Simulation summary

| crystal | system | functional | remark | result |
|---|---|---|---|---|
| one H sitting in an O vacancy of amorphous In-Sn oxide having In:Sn = 5:1 | q = -1, d(H–In) = 1.87 Å, 1.93 Å, d$_{min}$(H···O) = 2.40 Å | r2SCAN | a learned potential made the glass; this method's wavenumbers just missed their lab check | highest harmonic wavenumber of H 1298 cm-1; Bader charge of H -0.46 e |
| Ruddlesden-Popper Sr5Ti4O13 with 1 La for Sr and 1 Na for Sr in 2 formula units | lowest arrangement found, stress-free, space group P1, the ideal Ruddlesden-Popper cell's axes a ≤ b | PBEsol | the same calculation in PBEsol on the r2SCAN+rVV10 structure missed its lab check; its symmetry isn't settled | optical permittivity along a 5.75; optical permittivity along b 5.74; optical permittivity along c 5.33 |
| Bi at the Σ5 symmetric tilt grain boundary with [001] tilt axis and (210) GB plane in bcc Mo | 1 solute atom per 0.89 nm² | r2SCAN | not checked against measurements | free-surface segregation energy from a substitutional site in bulk Mo (negative if bound) (solute at its most stable site on either fracture surface) -4.92 eV |
| α-cristobalite SiO2(101) with 4.9 single silanols per nm² | band of the O-H stretch of weakly hydrogen-bonded OH bonded to Si (the lower in wavenumber of 2 such; 3 modes per cell) at the reacting site before the step O-H* + Hf(OMe)4 → O-Hf(OMe)3* + MeOH, 1.6 nm² cell | PBEsol | not checked against measurements | infrared intensity (per cell, field normal to the surface) 43 km/mol |
| chlorinated m-HfO$_2$($\bar{1}$11) with 2.3 singly coordinated and 6.9 bridging Cl per nm² | one impact of a neutral 15 eV Ar atom, incident along the normal, aimed at a point 0.1 Å from the highest Hf atom, on a line that passes 0.10 Å from Hf at the top and 1.27 Å from O 1.5 Å below the top, slab at 0 K | PBEsol molecular dynamics | not checked against measurements; one trajectory, not a mean | number of the slab's bonds left broken 0.00 |
| amorphous indium zinc oxide with an atomic In:Zn ratio of 1:5 | O atom (neighbours Zn at 1.95 Å (which has 4 O), In at 2.11 Å (6 O), In at 2.14 Å (6 O); 3.74 Å from the defect) at an O vacancy with one H 2.7 Å away (charge -1; as H on metal; the missing O was bonded to 4 Zn; the metals nearest to the vacant site are Zn at 1.6 Å, Zn at 1.7 Å, Zn at 1.7 Å, Zn at 2.8 Å and Zn at 3.1 Å) | r2SCAN ΔSCF | not checked against measurements; a learned potential made the glass; metals trap two of the electrons, and in HSE06 such forms are almost never as stable as charge +1; without the cell's charged background, about 0.2 eV higher per unit of positive charge | core-level O 1s binding-energy shift (relative to its element's mean in the defect-free film) -0.56 eV |
| a-ZrO$_2$ | reaction Zr-O + H2S → Zr-SH + H-O of one molecule with one Zr-O bond, site: one bond selected for low TS energy, length: 2.23 Å, attacked Zr neighbours: 6 O, leaving O neighbours: 4 Zr, angles to the bond at O: 96°, 100°, 121° | rev-vdW-DF2 on r2SCAN+rVV10 geometries | barely checked against measurements; a learned potential made the glass; other bonds change too; probably about 0.2 eV too low, to judge by coupled cluster on molecules; the search is unsure in glasses with a metal; the attacked bond doesn't fully break | transition-state energy (relative to the free gas and the empty glass) 1.06 eV |
| regular Si-Si bond with added H and F near the interface of SiO2 on Si0.75Ge0.25(001) strained to Si | z = 1.6 Å into Si$_{0.75}$Ge$_{0.25}$, with z = 0 at interface 1 | HSE06 | one site in one model; not checked against measurements | binding energy (positive if bound) relative to a free H atom and a free F atom (charge +1 before and after) 7.32 eV |